Formula, Space group, System, Functional, Remark, N↑ − N↓ in the atom's Voronoi cell [electrons]
diamond cubic elemental silicon, Fd-3m, "V_{Si}-V_{Si} pair, charge -1, spin 1/2, about Cs symmetry, nucleus: Si with 3 Si at 2.36 to 2.40 Å, 3.58 Å from the atom with the most spin, mean of 2 alike", r²SCAN on HSE06 geometries, the ground state is unsure; may not be the lowest state of this charge; may be spin-contaminated; not the lowest state that a search found, 0.216